Crystal	Symmetry	expt.	Method	Result
CrKO₂	R3̄m, no. 166	-	r2SCAN+U+rVV10	D_calc 4.31 g/cm3; decomposition energy (negative if stable) -87 meV per atom
Li	Fm3̄m, no. 225	density = 0.5445 g/cm³ (ccp, 78 K); Li (Im-3m): cohesive energy = 161.5 kJ/mol (sublimation enthalpy to atoms at 298 K)	DFT-r2SCAN	D_calc 0.55 g/cm3; decomposition energy (negative if stable) -1 meV per atom; atomisation energy per atom 1.58 eV atom⁻¹; density of states at the Fermi level 0.47 per eV per atom
Zr5Sn2Si	I4/mcm	-	DFT-r2SCAN	D_calc 7.06 g/cm3; decomposition energy (negative if stable) -6 meV per atom; atomisation energy per atom 5.68 eV atom⁻¹; density of states at the Fermi level 0.63 per eV per atom
ZnBaO₂	P6₃/mmc, no. 194	-	DFT-r2SCAN	D_calc 4.53 g/cm3; decomposition energy (negative if stable) 201 meV per atom; atomisation energy per atom 4.34 eV atom⁻¹
CuPbO₃	Cc, no. 9	-	DFT-r2SCAN	D_calc 8.80 g/cm3; atomisation energy per atom 3.87 eV atom⁻¹; density of states at the Fermi level 0.169 per eV per atom
BaBeBF₇	P2₁, no. 4	-	DFT-r2SCAN	D_calc 3.72 g/cm3; decomposition energy (negative if stable) 12 meV per atom; atomisation energy per atom 5.44 eV atom⁻¹
BeIrTa	Pnma, no. 62	-	DFT-r2SCAN	D_calc 15.87 g/cm3; decomposition energy (negative if stable) 44 meV per atom; atomisation energy per atom 6.92 eV atom⁻¹; density of states at the Fermi level 0.45 per eV per atom
Li2Ni3RuO8	P1	-	r2SCAN+U	D_calc 5.09 g/cm3
Gd₂PbO₂	I4/mmm, no. 139	-	DFT-r2SCAN	D_calc 8.63 g/cm3; decomposition energy (negative if stable) -20 meV per atom; atomisation energy per atom 6.02 eV atom⁻¹; density of states at the Fermi level 0.29 per eV per atom
MnCuAsS	Cmcm	-	DFT-r2SCAN	D_calc 4.81 g/cm3; decomposition energy (negative if stable) 204 meV per atom; atomisation energy per atom 3.59 eV atom⁻¹
Th₃Bi₂O₈I₂	I4mm, no. 107	-	r2SCAN+rVV10	D_calc 8.81 g/cm3; decomposition energy (negative if stable) 114 meV per atom; atomisation energy per atom 6.20 eV atom⁻¹
CuAl4P3S2	I-4m2	-	r2SCAN+rVV10	D_calc 2.79 g/cm3; decomposition energy (negative if stable) 17 meV per atom; atomisation energy per atom 4.40 eV atom⁻¹
Sn₄AuK₃	Pmmn, no. 59	-	DFT-r2SCAN	D_calc 4.49 g/cm3; decomposition energy (negative if stable) -42 meV per atom; atomisation energy per atom 2.74 eV atom⁻¹
FeN	P4₂/mmc, no. 131	-	DFT-r2SCAN	D_calc 5.62 g/cm3; decomposition energy (negative if stable) 252 meV per atom; atomisation energy per atom 4.61 eV atom⁻¹; density of states at the Fermi level 0.47 per eV per atom
NbNI	Pmmn, no. 59	-	r2SCAN+rVV10	D_calc 5.88 g/cm3; decomposition energy (negative if stable) 60 meV per atom; atomisation energy per atom 5.29 eV atom⁻¹; density of states at the Fermi level 0.26 per eV per atom
FeK₄CsO₄	I4̄, no. 82	-	DFT-PBE	D_calc 2.32 g/cm3; decomposition energy (negative if stable) 76 meV per atom; atomisation energy per atom 3.36 eV atom⁻¹; density of states at the Fermi level 0.08 per eV per atom
L12 Pt3Ga	Pm-3m	-	DFT-PBE	D_calc 17.75 g/cm3; decomposition energy (negative if stable) 15 meV per atom; atomisation energy per atom 5.24 eV atom⁻¹; density of states at the Fermi level 0.74 per eV per atom
Cr₂NaCl₆	P1, no. 1	-	r2SCAN+U	D_calc 2.79 g/cm3; decomposition energy (negative if stable) 88 meV per atom
YB₂Se	I4/mmm, no. 139	-	DFT-PBE	D_calc 5.03 g/cm3; decomposition energy (negative if stable) 387 meV per atom; atomisation energy per atom 5.49 eV atom⁻¹; density of states at the Fermi level 0.54 per eV per atom
Ni₃CsF₁₂	P1̄, no. 2	-	r2SCAN+U	D_calc 4.03 g/cm3
Tl₃Hg₃Ca₂	Pn3̄m, no. 224	-	DFT-r2SCAN	D_calc 10.21 g/cm3; decomposition energy (negative if stable) 44 meV per atom; density of states at the Fermi level 0.44 per eV per atom
Au₅Rb	P6/mmm, no. 191	-	DFT-r2SCAN	D_calc 13.50 g/cm3; density of states at the Fermi level 0.20 per eV per atom
Rb3MnO4	P21/m	-	r2SCAN+U	D_calc 3.79 g/cm3
BiBa₂F	C2/c, no. 15	-	DFT-r2SCAN	D_calc 5.86 g/cm3; decomposition energy (negative if stable) 83 meV per atom; atomisation energy per atom 4.05 eV atom⁻¹